{"compound": "La₂Au₃AgAl₄", "space_group": "P4̄m2", "system": "Ag(Au)⁰ (5-fold site), 30-atom cell, from the pure elements", "method": "PET-MAD-S 1.6 (machine-learned potential)", "formation energy [eV]": 1.27}
{"compound": "ScHf4N5", "space_group": "R-3m", "system": "neutral Hf vacancy (site 1 of 2), 30-atom cell, from the pure elements", "method": "DFT-PBEsol", "formation energy [eV]": 2.61}
{"compound": "CaLa2Cu4Si4", "space_group": "Immm", "system": "neutral Si vacancy (3-fold site), 33-atom cell, from the pure elements", "method": "r2SCAN+SOC", "remark": "doubtful: it includes the strain energy of another functional's geometry", "formation energy [eV]": 2.30}
{"compound": "W₅Mo₇", "space_group": "P2/m", "system": "Cᵢ⁰, 24-atom cell, W-rich", "method": "DFT-HSE06", "remark": "doubtful: it includes the strain energy of another functional's geometry", "formation energy [eV]": 1.61}
{"compound": "CsYIn2Br6", "space_group": "R3", "system": "neutral In interstitial, 30-atom cell, from the pure elements", "method": "DFT-PBEsol", "formation energy [eV]": 1.83}
{"compound": "TiMoS2Te2", "space_group": "P-6m2", "system": "neutral S vacancy, 24-atom cell, from the pure elements", "method": "MACE-MPA-0 (machine-learned potential)", "remark": "doubtful: it includes the strain energy of another functional's geometry", "formation energy [eV]": 1.50}
{"compound": "Ca₃Sc₂HfAs₆", "space_group": "C2/m", "system": "V(As)⁰ (site 2 of 2), 36-atom cell, from the pure elements", "method": "DFT-PBEsol", "formation energy [eV]": 1.26}
{"compound": "AgCd₃PS₆", "space_group": "Cc", "system": "Ag(P)⁰, 44-atom cell, from the pure elements", "method": "DFT-HSE06", "remark": "doubtful: it includes the strain energy of another functional's geometry", "formation energy [eV]": 4.02}
{"compound": "AlB₄N₄As", "space_group": "I4̄m2", "system": "Al(As)⁰, 50-atom cell, from the pure elements", "method": "PET-OMat-S (machine-learned potential)", "formation energy [eV]": -1.68}
{"compound": "ordered Hf₀.₅Ti₁.₅P", "space_group": "I4mm", "system": "V(P)⁰ (next to 4 Hf and 5 Ti), 30-atom cell, from the pure elements", "method": "DFT-HSE06", "remark": "doubtful: it includes the strain energy of another functional's geometry", "formation energy [eV]": 5.55}
{"compound": "KSO₄", "space_group": "P1̄", "system": "Oᵢ⁰, 24-atom cell, from the pure elements", "method": "DFT-HSE06", "remark": "doubtful: it relaxed to a cell whose proportions differ from the given one's by over 8%", "formation energy [eV]": 0.93}
{"compound": "La₂ScGe₂", "space_group": "P4/mbm", "system": "Geᵢ⁰, 30-atom cell, from the pure elements", "method": "r2SCAN+SOC", "formation energy [eV]": -0.57}
{"compound": "Ga₄AlN₂As₃", "space_group": "R3m", "system": "V(N)⁰ (next to 4 Ga), 30-atom cell, from the pure elements", "method": "r2SCAN+D3(BJ)", "remark": "doubtful: a reported test of magnetic order or of stability may not show what is said of it", "formation energy [eV]": 1.19}
{"compound": "V₂MoRu₃", "space_group": "P4/mmm", "system": "v(Mo)⁰, 24-atom cell, from the pure elements", "method": "r2SCAN+SOC", "formation energy [eV]": 2.08}
{"compound": "Sr₂Au₂Al", "space_group": "Fdd2", "system": "Oᵢ⁰, 30-atom cell, from the pure elements", "method": "DFT-PBEsol", "formation energy [eV]": -4.72}
{"compound": "ZrSn₄S₂Se₈", "space_group": "P3m1", "system": "V(Se)⁰ (site 5 of 8), 45-atom cell, from the pure elements", "method": "DFT (LDA)", "remark": "doubtful: it includes the strain energy of another functional's geometry", "formation energy [eV]": 1.25}
{"compound": "AgTl3Te2", "space_group": "P21/c", "system": "neutral Tl-on-Ag antisite, 24-atom cell, from the pure elements", "method": "AM05", "remark": "doubtful: it includes the strain energy of another functional's geometry", "formation energy [eV]": 0.08}
{"compound": "Co5NiCu2", "space_group": "Pmm2", "system": "neutral Ni vacancy, 32-atom cell, from the pure elements", "method": "r2SCAN+rVV10", "remark": "doubtful: it includes the strain energy of another functional's geometry", "formation energy [eV]": 1.78}
{"compound": "Ba₅InSi₂", "space_group": "I4/mcm", "system": "V(In)⁰, 32-atom cell, from the pure elements", "method": "r2SCAN+rVV10", "formation energy [eV]": 1.41}
{"compound": "Tl₂Sn₂S₃", "space_group": "C2/c", "system": "Sn(Tl)⁰, 28-atom cell, from the pure elements", "method": "OFR2", "remark": "doubtful: it includes the strain energy of another functional's geometry", "formation energy [eV]": 0.82}
{"compound": "ScAg₈Zn₄", "space_group": "C2/m", "system": "V(Ag)⁰ (12-fold site), 26-atom cell, from the pure elements", "method": "SevenNet-0 (machine-learned potential)", "formation energy [eV]": 0.60}
{"compound": "EuPtSi", "space_group": "P2₁3", "system": "Pt(Eu)⁰, 24-atom cell, from the pure elements", "method": "DFT-PBEsol", "formation energy [eV]": 2.67}
{"compound": "ordered Cd₀.₇₅Zn₀.₂₅S", "space_group": "Cc", "system": "V(S)⁰ (site 2 of 4), 32-atom cell, from the pure elements", "method": "DFT-PBEsol", "formation energy [eV]": 2.67}
{"compound": "Co₄B₃", "space_group": "C2/c", "system": "Co(B)⁰ (9-fold site), 42-atom cell, B-rich", "method": "DFT-r2SCAN", "formation energy [eV]": 3.47}